{"formula": "CoY2LaSr", "sg": "P2/m", "xc": "HISS", "average DOS within approximately ±0.4 eV of the Fermi level [states/eV per atom]": 0.852}
{"formula": "PdZrGe (001)", "sg": "Pnma", "case": "11.5 Å thick", "xc": "MACE-MPA-0+D3(BJ) (machine-learned potential)", "surface energy σ [J/m²]": 2.6}
{"formula": "U2O2Te (101)", "sg": "I4/mmm", "case": "7.4 Å thick", "xc": "r2SCAN meta-GGA", "electron affinity (EA) [eV]": 2.3}
{"formula": "In5NiPd4 (110)", "sg": "P4/mmm", "case": "9.1 Å thick", "xc": "r2SCAN+rVV10", "average DOS within approximately ±0.2 eV of the Fermi level [states/eV per atom]": 0.383}
{"formula": "Zr2VCo3", "sg": "R-3m", "case": "neutral V-on-Zr antisite, 24-atom cell", "xc": "DFT (PBEsol)", "mean radial displacement of the defect's first coordination shell (positive outward) [Å]": -0.038, "largest displacement of a host atom [Å]": 0.201}
{"formula": "Ir5Ru4V4", "sg": "I4/m", "xc": "rev-vdW-DF2", "remark": "doubtful: it includes the strain energy of another functional's geometry", "formation energy per atom [eV/atom]": -0.3}
{"formula": "Nb2ZrVB3", "sg": "Cm", "xc": "optB86b-vdW", "average DOS within approximately ±0.4 eV of the Fermi level [states/eV per atom]": 0.524}
{"formula": "Rh2Mg2Sr", "sg": "I4/mmm", "case": "Pb substitutional on Mg (PbMg), 1 in every 10 substituted", "xc": "HISS", "average DOS within approximately ±0.4 eV of the Fermi level [states/eV per atom]": 0.278}
{"formula": "AlRh2Mo", "sg": "P4/mmm", "xc": "HSE06 hybrid DFT", "average DOS within approximately ±0.4 eV of the Fermi level [states/eV per atom]": 0.269}
{"formula": "Ga2In4Te3Se3", "sg": "Cm", "case": "two-dimensional crystal, 1-layer-thick film", "xc": "HSE06+D3", "theoretical minimum direct energy gap [eV]": 1.886}
{"formula": "TiSc2O5 (010)", "sg": "Cmcm", "case": "10.2 Å thick", "xc": "SOGGA", "electron affinity (EA) [eV]": 3.6}
{"formula": "Sn3AuNi (001)", "sg": "P2_1/c", "case": "8.4 Å thick", "xc": "r2SCAN+rVV10", "vacuum work function [eV]": 4.4}